Calculations on Ge-site In in GeAs [C2/m, #12] with a hydrogen-like model (on r2SCAN+rVV10's band mass) (remark: a hydrogen-like estimate) yield a deepest defect level measured from the nearest band edge of 0.02 eV and an EA − EV for In of 0.02 eV.
With r2SCAN, against HSE06's band edges, we obtain for S-site P in SrCuZnGaS₄ [P3₁, #144] a deepest defect level measured from the nearest band edge of 1.04 eV, an acceptor ionisation energy (EA − EV) of 1.04 eV, a defect capture barrier Eb (classical) of 2.02 eV and an acceptor-related emission peak energy of 1.46 eV.
Calculations on interstitial H in NaGeB3 [Amm2] with r2SCAN+rVV10, against HSE06's band edges yield a deepest defect level measured from the nearest band edge of 0.52 eV, an EC − ED of 0.61 eV and a formation energy of interstitial H⁺ with the Fermi level at the valence band maximum of 1.42 eV.
With r2SCAN+rVV10, against HSE06's band edges, we obtain for H in an interstitial position in Cu₃P₄S₃I₃ [Pnma, #62] a deepest defect level measured from the nearest band edge of 1.10 eV, an EC − ED of 1.59 eV and an acceptor ionisation energy (EA − EV) of 1.10 eV.
With r2SCAN+rVV10, against HSE06's band edges, we obtain for interstitial H in CuBe2GaTe4 [I-4] a deepest defect level measured from the nearest band edge of 0.75 eV, an EC − ED of 0.86 eV, an acceptor ionisation energy (EA − EV) of 0.75 eV and a formation energy of interstitial H⁺ with the Fermi level at the valence band maximum of 1.34 eV.
With r2SCAN+rVV10, against HSE06's band edges, we obtain for As on Se's site in SnGe3(SeO3)8 [P21/c] a deepest defect level measured from the nearest band edge of 2.48 eV and an acceptor ionisation energy (EA − EV) of 2.62 eV.
Calculations on I-site Te in ZnI₂ [I4₁/acd, #142] with r2SCAN+rVV10, against HSE06's band edges yield a deepest defect level measured from the nearest band edge of 1.81 eV, an EC − ED of 3.28 eV and a dopant acceptor level above the VBM of 1.81 eV.
Calculations on S-site Cl in Ag₁₂Ti₅SnS₁₈ [C222₁, #20] with r2SCAN+rVV10, against HSE06's band edges (remark: with a trapped carrier that spread in a larger cell) yield a deepest defect level measured from the nearest band edge of 0.21 eV and an EC − ED of the dopant of 0.21 eV.